Calculated properties

compound, symmetry, theory, energy of mixing from SiO2 and GeO2 in the P3221 structure [meV/atom]
Si2GeO6, #5, MACE-MPA-0+D3(BJ) (machine-learned potential), 7.184